Simulation summary

Within AM05, PbIr (#194) is found to have a theoretical band gap of 0.00 eV.
HgPb₃Se₂Te₂ (#160) was studied in HSE06, where its theoretical band gap equals 0.96 eV.
Within EV93, antimonselite (antimony triselenide) (+2% uniaxial strain along [001]) is found to have a theoretical band gap of 1.23 eV. Experiment gives unstrained Sb2Se3 (orthorhombic, Pnma) a band gap of 1.2 eV.
Within optB86b-vdW, ordered InP₀.₈Sb₀.₂ (#8) (+3% uniaxial strain along [100]) is found to have a theoretical band gap of 0.00 eV.
Within TPSSh, SbTlF6 (R-3) (remark: doubtful: it relaxed to a cell whose proportions differ from the given one's by over 8%) is found to have a theoretical band gap of 5.09 eV.
Within HSE06, GaLiSi₂O₆ (#21) (on the lattice of LiAlSi2O6) is found to have a theoretical band gap of 6.51 eV.
Cd₃SSe₂ (#36) (on the lattice of Hg3SSe2) was studied in HSE06, where its theoretical band gap equals 1.78 eV.
Within LDA, ScIr2CuB2 (Cmmm) is found to have a theoretical band gap of 0.00 eV.
BiAgLi₂Br₆ (#146) (on the lattice of Li2AgBiCl6) was studied in DD-RSH-CAM+SOC, where its theoretical band gap equals 3.58 eV.
SrHfO₃ (strontium hafnate) (#74) was studied in r²SCAN0, where its theoretical band gap equals 6.82 eV. As measured, SrHfO3 (cubic perovskite, Pm-3m) has a band gap of 6.1 eV.
Within r2SCAN, Ba2Au (I4/mmm) is found to have a theoretical band gap of 0.00 eV.
ordered Zr₀.₅Ti₀.₅S₃ (#6) (+3.6% shear strain between [010] and [001]) was studied in HSE06+D3(BJ), where its theoretical band gap equals 1.42 eV.
VMoS₂Se₂ (#156) (at 3 GPa) was studied in HSE12s, where its theoretical band gap equals 0.00 eV.
BiFe₂SbO₈ (#71) was studied in r²SCAN+SOC, where its theoretical band gap equals 0.86 eV.
Within r2SCAN, Sr2OPo (P4/nmm) is found to have a theoretical band gap of 2.25 eV.
Within rVV10, ordered Sn₀.₂₅Ge₀.₇₅Se (#8) is found to have a theoretical band gap of 0.76 eV.